Computed values

formula, system, functional, remark, result
C–O bond scission of adsorbed CO to C* and O* on Ru(0001), -, RPBE//rev-vdW-DF2, not checked against measurements, "reaction energy relative to isolated adsorbed species, without coadsorbate interactions 0.21 eV"
"Mo (110), bare", "reaction [C4H9S]* + GaCl3 → Cl* + [C4H9S]GaCl2* at a full inhibitor layer of butanethiol (bound by BuSH → C4H9S* + ½ H2; 5.9 per nm²), less one molecule per cell,, slab cell with a surface area of 1.54 nm²", optB88-vdW//r2SCAN+rVV10, not checked against measurements; other bonds change too, "reaction energy before product desorption, relative to the separated reactants -2.82 eV; net reaction energy with reactants and products at infinite separation 0.45 eV"
"amorphous SiO2 surface with OH groups at a density of 4.1 nm⁻², following the adsorption step Ru(PhEt)(Et-chd) + O-H* → O-Ru(PhEt)(Et-chd·H)*", "reaction Ru(PhEt)(Et-chd·H)* + H2 → RuH(PhEt)* + Et-chd·H2, slab cell with a surface area of 1.45 nm²", ωB97M-V//r2SCAN+rVV10, not checked against measurements; one patch of a glass that a learned potential made; the precursor's own reaction is doubtful; the slab has a lower form, "reaction energy before product desorption, relative to the separated reactants -0.66 eV; net reaction energy with reactants and products at infinite separation 0.16 eV; reaction energy for desorption of the gaseous product 0.82 eV"
dissociation step *Ir(CH2CHCH)(CO)3 → *Ir(CO)3 + *CH2CHCH on the (111) facet of Ir, -, RPBE//rev-vdW-DF2, this method puts whole depositions too far uphill, "reaction energy relative to isolated adsorbed species, without coadsorbate interactions -0.81 eV"